DFT results

Calculations on the sodium molybdenum selenide NaMo$_{6}$Se$_{8}$ [R-3] (after r2SCAN structural relaxation) with LAK + Boltzmann transport with a constant mean free path (remark: the same calculation in r2SCAN missed its lab check) yield an ordinary weak-field Hall coefficient at 295 K (negative if electron-like) (field along a) of 14.0 ×10⁻¹⁰ m³/C, an ordinary weak-field Hall coefficient at 295 K (negative if electron-like) (field along c) of 7.06 ×10⁻¹⁰ m³/C and an ordinary weak-field Hall coefficient at 295 K (negative if electron-like) (averaged over directions) of 11.7 ×10⁻¹⁰ m³/C. With HSE06-D3(BJ)//r2SCAN+rVV10, we obtain for the reaction O-H* + MoCl5 → O-MoCl4* + HCl at a full inhibitor layer of methanesulfonic acid (bound by MeSO3H + OH* → CH3SO3* + H2O; 3.4 per nm²) on amorphous SiO2 with 4.1 OH per nm² (1.45 nm² cell) (remark: not checked against measurements; a higher saddle may lie on the way; one patch of a glass that a learned potential made; the slab has a lower form) a transition-state energy (relative to the separated reactants) of 2.03 eV, an activation barrier (from the adsorbed state) of 2.85 eV and a shift of the transition-state energy by the inhibitor (inhibited less uninhibited surface, each at its best site) of 2.54 eV. Calculations on the reaction SiI2N(C(CH3)(NCH(CH3)2))(CH(CH3)2)* → iPr-amd* + SiI2* on Ni-terminated δ-Ni2Si(100) (axes b < a < c) (iPr-amd: N,N'-diisopropylacetamidinate) with r2SCAN+rVV10//rev-vdW-DF2 (remark: not checked against measurements; a bond is so stretched that an adsorbate may be little more than its pieces) yield a reaction energy (each species adsorbed separately) of -0.82 eV. Calculations on the gas-phase dissociative ionization e⁻ + Rh(MeCp)(CO) → Rh(CO) + MeCp⁺ + 2 e⁻ with r2SCAN-D4//ωB97X-D3(BJ) (remark: not checked against measurements; a ground state's spin is unsure) yield a thermochemical threshold energy at 0 K of 10.88 eV. Calculations on the etch step *In + *OH + HF(g) → *In-F + H2O(g) (HF turning OH into H2O, with its F going to In) on OH-covered amorphous InGaZnO$_{4}$ (6.9 nm⁻²) (1.16 nm² supercell) with r2SCAN+rVV10 (remark: one patch of a glass that a learned potential made; the surface is metastable, as it has a lower form) yield a length of the new In-F bond in the product of 2.02 Å. With a collision-limit estimate on ωB97M(2)//PBE0-D3(BJ), we obtain for the gas-phase reaction CoCp(vtms)(CO) → CoCp(CO) + SiMe3(vinyl) (vtms: vinyltrimethylsilane) (remark: not checked against measurements; far from the other functionals) a log10 of an upper bound on the high-pressure rate constant in s⁻¹ (200 °C) of -8.3, a log10 of an upper bound on the high-pressure rate constant in s⁻¹ (300 °C) of -3.2 and a log10 of an upper bound on the high-pressure rate constant in s⁻¹ (400 °C) of 0.4. Calculations on the palladium silver phosphide Pd$_{5}$AgP [P4/mmm] with RPBE yield a lattice constant a of 3.9978 Å and a lattice constant c of 7.0477 Å. Calculations on a polar o-phase (Pca21) HfO$_{2}$ (001) film with 8 layers of metal ions and vacuum on both sides (bulk P ∥ c, clean slab, +/− faces set by P as cut) with r2SCAN+rVV10 (remark: not checked against measurements; the film left that phase as it relaxed, and what it became depends on the search) yield an excess energy per surface area (mean of both faces, relative to the crystal) of 1.847 J/m², an energy relative to the bulk monoclinic (P21/c) phase of 422.3 meV per cation and a vacuum level at the polarization's positive face minus that at its negative face of 0.00 eV. With ωB97M-V/SMD//B3LYP-D4, we obtain for the intermediate of the NbO(OH)₂-ONbO(OH)₂ + HF reaction (Nb₂O₅ cluster model, Nb–O cleavage, in water) (3 further explicit waters, etchant at 1 mol/L, a path on which the metal first binds the new group; at this point: with the bond whole and a new group other than water on the metal) a Nb-O Wiberg bond order (bond to the leaving group) of 0.60, an intrinsic atomic orbital charge on the central Nb of 1.88 e, an intrinsic atomic orbital charge on the leaving O of -0.85 e and a Nb-F Wiberg bond order (new bond) of 0.63. Calculations on the reaction aniline → NHPh* + H* (by N-H scission, opening one of the surface's Si-Si bonds) on Si(100)-(2×1) with H-Si-Si-H surface dimers (one H per dimer atom) (surface cell area 1.18 nm²) with HSE06-D3(BJ)//r2SCAN+rVV10 (remark: r2SCAN+rVV10 missed its lab check on barriers; the saddle covers only part of the step) yield an activation barrier (from the adsorbed state) of 1.02 eV and a transition-state energy (relative to the separated reactants) of 0.54 eV. With r2SCAN meta-GGA, we obtain for a Ga atom (bonded to 5 O; 3.30 Å from the defect) at interstitial H (charge -1; as H on metal; nearest metals Zn at 1.7 Å, Zn at 1.8 Å, In at 2.1 Å, In at 3.1 Å and In at 3.3 Å) in a-In–Ga–Zn–O with cation ratio In:Ga:Zn = 2:1:1 (remark: not checked against measurements; a learned potential made the glass; usually not the lowest form at this charge; without the cell's charged background, about 0.2 eV higher per unit of positive charge; with the core hole its sign may differ) an initial-state Ga 1s binding-energy shift (relative to its element's mean in the defect-free film) of 0.10 eV and an initial-state Ga 1s binding-energy shift (relative to the same atom without the defect) of -0.12 eV. With rev-vdW-DF2, we obtain for NH$_{3}$ adsorbed on NiAl(110) exposing both Al and Ni atoms (remark: this method missed its lab check on binding energies) a harmonic free energy of adsorption at 10 Pa (200 °C) of 0.23 eV, a harmonic free energy of adsorption at 10 Pa (300 °C) of 0.44 eV and a harmonic free energy of adsorption at 10 Pa (400 °C) of 0.65 eV. Calculations on wurtzite GaN with Ca on 25% of the cation sites and Zr on 25% of the cation sites (stress-free, one quasi-random Ga24Ca12Zr12N48 cell) with HSE06 hybrid DFT (remark: the same calculation in r2SCAN+rVV10 missed its lab check) yield an optical permittivity perpendicular to c of 5.51 and an optical permittivity along c of 5.62. With harmonic transition-state theory on rev-vdW-DF2, we obtain for Si$_{3}$H$_{8}$* → SiH$_{3}$SiH$_{2}$SiH$_{2}$* + H* on the Si-terminated NbSi$_{2}$(10-12) surface (remark: this method missed its lab check on barriers; it probably has a faster way to split) a log10 of the forward rate constant in s⁻¹ (200 °C) of 13.0, a log10 of the forward rate constant in s⁻¹ (300 °C) of 13.0, a log10 of the forward rate constant in s⁻¹ (400 °C) of 13.0, a log10 of the backward rate constant in s⁻¹ (300 °C, per site at unit coverages) of 6.7 and a log10 of the reaction probability per collision from the gas (300 °C) of 0.0. With optB88-vdW//r2SCAN+rVV10, we obtain for AlCl3 adsorbed on a full inhibitor layer of aniline (bound by aniline → C6H6N* + ½ H2; 1.9 per nm²), less one molecule per cell, on bare (0001) face of ruthenium (surface cell area 1.57 nm²) (remark: not checked against measurements) a molecular adsorption energy (negative if bound) of -2.48 eV. Calculations on an O atom (bonded to 3 In; 3.16 Å from the defect) at interstitial H (charge -1; as H on metal; nearest metals In at 1.9 Å, In at 2.2 Å, In at 2.5 Å, In at 3.4 Å and In at 3.6 Å) in a-In–Ga–Zn–O with cation ratio In:Ga:Zn = 10:1:1 with r2SCAN meta-GGA (remark: such values missed their lab check; a learned potential made the glass; usually not the lowest form at this charge; includes a lasting rearrangement of the glass) yield a quadrupole coupling C_Q of ¹⁷O of 4.54 MHz and a field-gradient asymmetry η of 0.30.